r2SCAN+D3(BJ) gives Pt4Cu3 (space group R3) a density of states within about 0.4 eV of the Fermi energy of 0.748 states/eV per atom. r2SCAN predicts that Ga_B (site 3 of 3) in Hf2B3 (space group Cmcm) (1 of 30 replaced) has a density of states within about 0.4 eV of the Fermi energy of 0.259 states/eV per atom. OFR2 predicts that Zr substituting for V in V2AlC MAX phase (space group P63/mmc) (1 in 16) has a density of states within about 0.4 eV of the Fermi energy of 0.552 states/eV per atom. r2SCAN+D3(BJ) gives v_Ge^0 in Zr3Nb2Ge3 (space group P63/mcm) (supercell of 32 atoms) a density of states within about 0.4 eV of the Fermi energy of 0.573 states/eV per atom.